DFT results

1. AlSiCN [#156], pressurized to 8 GPa: evGW0@r²SCAN calculated smallest direct gap 6.359 eV